DFT results

formula	case	theory	remark	result
low-density amorphous InGaZnO4 (4.75 g/cm³)	Ga atom (neighbours O at 1.82, 1.85, 1.88 and 1.96 Å; nearest metal In at 2.94 Å; 2.52 Å from the defect) at interstitial H (charge +1; as a hydroxyl; nearest metals Zn at 2.4 Å, Ga at 2.5 Å, Ga at 2.6 Å, In at 2.8 Å and In at 3.0 Å)	HSE06 ΔSCF on r²SCAN geometries	not checked against measurements; a learned potential made the glass; includes a lasting rearrangement of the glass; without the cell's charged background, about 0.2 eV higher per unit of positive charge	Ga 2p BE shift vs. mean Ga BE of the defect-free film 1.01 eV
amorphous Al2O3 on amorphous InGaZnO4	Ga atom (bonded to 1 N at 1.89 Å and 4 O at 1.91 to 2.15 Å; bonded to the added N; 1.0 Å into the amorphous InGaZnO4 from the interface) at an O vacancy with added N (charge -1; 0.1 Å into the amorphous InGaZnO4 from the interface) in a stack	r²SCAN ΔSCF on HSE06 geometries	atoms' shifts narrowly missed their lab check; one small model of the interface; includes a wider rearrangement of the stack	Ga 2p CLS vs. the same atom with the defect absent -0.60 eV
amorphous oxide with a metal composition of In:Ga:Zn = 1:1:2	nearest metal to an H on metal at an O vacancy holding one H (charge -1; with two electrons trapped on metals)	r²SCAN ΔSCF	not checked against measurements; a learned potential made the glass; without the cell's charged background, about 0.2 eV higher per unit of positive charge; most sites may ionize in a larger cell; some sites include a lasting rearrangement of the glass; most sites are probably less stable than at charge +1	Ga 2p XPS binding-energy shift from the element's average in the defect-free film (mean over 5 Ga-occupied sites) -0.09 eV; minimum Ga 2p core-level binding-energy shift over 5 Ga sites (relative to the Ga mean in the defect-free film) -0.27 eV; Ga 2p core-level binding energy shift relative to the Ga average in the defect-free film (maximum over 5 sites where the atom is Ga) 0.35 eV
pseudomorphic Al0.5Ga0.5N layer on a GaN(0001) substrate	Ga atom (bonded to 4 N at 1.95 to 1.97 Å; 1.0 Å into the GaN from the interface at the Ga face (0001) of GaN) in a stack	r²SCAN ΔSCF on HSE06 geometries	atoms' shifts narrowly missed their lab check; one small model of the interface; the alloy is an ordered stand-in	Ga 2p binding energy shift relative to the average inside the GaN layer 0.14 eV
amorphous oxide with a metal composition of In:Ga:Zn = 1:2:1	metal with a share of the trapped electrons at an O vacancy holding one H (charge -1; with two electrons trapped on metals)	LAK ΔSCF on r²SCAN geometries	not checked against measurements; a learned potential made the glass; without the cell's charged background, about 0.2 eV higher per unit of positive charge; some sites may ionize in a larger cell; some sites aren't minima in HSE06; some sites include a lasting rearrangement of the glass; most sites are probably less stable than at charge +1	Ga 2p XPS binding-energy shift from the element's average in the defect-free film (mean over 8 Ga-occupied sites) -0.70 eV; minimum Ga 2p core-level binding-energy shift over 8 Ga sites (relative to the Ga mean in the defect-free film) -1.17 eV; Ga 2p core-level binding energy shift relative to the Ga average in the defect-free film (maximum over 8 sites where the atom is Ga) -0.40 eV; In 3d XPS binding-energy shift from the element's average in the defect-free film (mean over 11 In-occupied sites) -0.52 eV; minimum In 3d core-level binding-energy shift over 11 In sites (relative to the In mean in the defect-free film) -0.89 eV; In 3d core-level binding energy shift relative to the In average in the defect-free film (maximum over 11 sites where the atom is In) -0.28 eV
GaN	H–P defect pair (H_i–P_N), charge +1, atom: Ga with 2 N at 1.85 Å, 1 H at 1.90 Å and 1 P at 2.18 Å, 1.9 Å from the defect	HSE06 ΔSCF on r²SCAN geometries	such values missed their lab check, which had only other elements	Ga 2p binding energy shift with respect to the pristine bulk 1.19 eV
amorphous oxide with a metal composition of In:Ga:Zn = 3:1:1	Ga atom (with a share of the trapped electrons; neighbours O at 1.92, 1.94 and 2.04 Å; nearest metal In at 2.76 Å; 1.43 Å from the defect) at an O vacancy holding one H (charge -1; as H on metal; the missing O was bonded to 3 In and 1 Ga; nearest metals Ga at 1.4 Å, In at 2.0 Å, In at 2.5 Å, In at 3.6 Å and Ga at 3.9 Å)	HSE06 ΔSCF on r²SCAN geometries	not checked against measurements; a learned potential made the glass; metals trap two of the electrons, and in HSE06 such forms are almost never as stable as charge +1; without the cell's charged background, about 0.2 eV higher per unit of positive charge	Ga 2p BE shift vs. mean Ga BE of the defect-free film -0.06 eV
SiO2 on polar GaN surfaces	Ga atom (bonded to 4 N at 1.94 to 1.97 Å; 3.4 Å from the defect's centre; 3.9 Å into the GaN from the interface at the N face (000-1) of GaN) at interstitial H (charge +1; 5.2 Å into the GaN from the interface at the N face (000-1) of GaN) in a stack	r²SCAN ΔSCF on HSE06 geometries	atoms' shifts narrowly missed their lab check; one small model of the interface	Ga 2p CLS vs. the same atom with the defect absent 0.30 eV